Crystal  Symmetry  Method  Lowest optical phonon frequency at Γ (imaginary shown as negative) [1/cm]
Rb2InBiBr6  #225  LDA  -36.58
HgCd4SSe4  R3m  Stillinger-Weber (force field)  36.12